InGeTe3 (space group R-3) (temperature: 390, grain: 20) was studied in Boltzmann equation in r2SCAN+rVV10 (remark: relaxed again to a c axis 7% shorter than its try's), where its lattice thermal conductivity (κxx + κyy + κzz)/3 at 390 K (r2SCAN, BTE) equals 1.35 W m⁻¹ K⁻¹, its minimum over directions of the lattice thermal conductivity κl at 390 K from r2SCAN Boltzmann transport equals 0.56 W m⁻¹ K⁻¹, its anisotropy factor κ_lat(max)/κ_lat(min) at T = 390 K from the BTE with the r2SCAN meta-GGA equals 3.11, its average phonon linewidth-to-frequency ratio at 390 K from the Boltzmann transport equation with r2SCAN equals 3.63 %, its proportion of κL due to wave-like phonon tunnelling at 390 K (Boltzmann equation, r2SCAN) equals 8.17 % and its average lattice thermal conductivity at 390 K for a grain size of 20 nm (BTE, r2SCAN) equals 0.655 W m⁻¹ K⁻¹.